Calculated properties

r2SCAN-D4//ωB97X-D3(BJ) predicts that the initial complex of ReF6 with AlH3 on the gas-phase ligand-exchange pathway to ReHF5 + AlH2F (doublet spin state) (remark: not checked against measurements; strong spin-orbit coupling is left out) has an enthalpy at 298 K relative to the separated reactants of -33.8 kJ/mol.
DFT-PBEsol gives the solute element Ru at the (111)-oriented free surface of Ir (No. 225) ((332) vicinal, no reconstruction, step B (close-packed, triangular microfacet), 12.5 Å terraces, 1 Ru/8.1 Å of step) (remark: the same calculation in r2SCAN+rVV10 missed its lab check) a binding energy to the step (from its best terrace site to its best step site, positive if it gathers at steps) of 0.13 eV, a change in the step energy per length (on moving the Ru from the terrace to the step) of -15 meV/Å, a log10 of the ratio of its best step site's occupancy to its best terrace site's (dilute Boltzmann estimate at 25 °C) of 2.1, a log10 of the ratio of its best step site's occupancy to its best terrace site's (dilute Boltzmann estimate at 200 °C) of 1.3 and a log10 of the ratio of its best step site's occupancy to its best terrace site's (dilute Boltzmann estimate at 400 °C) of 0.9.
r2SCAN+rVV10 gives F/Nb(110) with 13.0 F atoms nm⁻² adsorbed on the originally clean surface (cell area 0.92 nm²) a number of broken back bonds in the cell of 0.
ωB97X-D3(BJ) gives the pre-reaction complex of the gas-phase insertion InCl3 + SiHCl → In(SiHCl2)Cl2 (total electron spin 0) a In-Cl distance (bond that the reaction breaks) of 2.46 Å, a In-Cl Mayer bond order (bond that the reaction breaks) of 0.54, a In-Si distance (bond that the reaction forms) of 3.30 Å, a In-Si Mayer bond order (bond that the reaction forms) of 0.04, a Si-Cl distance (bond that the reaction forms) of 2.33 Å and a Si-Cl Mayer bond order (bond that the reaction forms) of 0.69.